DFT (LDA) run on Al3Ag3Co2 (P4/mmm, #123), at 2.5 GPa finished: D(E) averaged from about 0.2 eV below to about 0.2 eV above EF = 0.516 states/eV per atom, spin polarization around the Fermi energy = 5.48 %, maximum site-projected spin moment = 0.280 μB
WC run on Al6Mn2CeLa (Fm-3m, #225) finished: D(E) averaged from about 0.2 eV below to about 0.2 eV above EF = 1.254 states/eV per atom, maximum site-projected spin moment = 0.000 μB
DFT-PBEsol run on Gd2Pd6In (P-3m1), -0.75% uniaxial strain along [0001] (remark: doubtful) finished: D(E) averaged from about 0.2 eV below to about 0.2 eV above EF = 0.387 states/eV per atom
optB86b-vdW run on B31 RhGe, +0.75% shear strain between [010] and [001] finished: D(E) averaged from about 0.2 eV below to about 0.2 eV above EF = 0.485 states/eV per atom, energy relative to the unstrained structure = 0.190 meV/atom, τ_shear = 0.541 GPa
DFT-HSE06 run on V3MgN (Pm-3m, #221), on the lattice of MgTi3N finished: D(E) averaged from about 0.2 eV below to about 0.2 eV above EF = 0.214 states/eV per atom, spin polarization around the Fermi energy = -11.60 %, maximum site-projected spin moment = 1.773 μB
AM05 run on NiPdFe (P-6m2, #187) finished: D(E) averaged from about 0.2 eV below to about 0.2 eV above EF = 0.842 states/eV per atom, average band velocity magnitude at EF = 3.250 10⁵ m/s, spin polarization around the Fermi energy = -66.55 %, maximum site-projected spin moment = 2.874 μB
optB88-vdW run on Ta2W5 (C2/m), +3% biaxial strain in the (001) plane finished: D(E) averaged from about 0.2 eV below to about 0.2 eV above EF = 0.442 states/eV per atom
DFT (LDA) run on TiGe2 (I4/mmm, #139), on the lattice of MoGe2 finished: D(E) averaged from about 0.2 eV below to about 0.2 eV above EF = 0.853 states/eV per atom, average band velocity magnitude at EF = 4.394 10⁵ m/s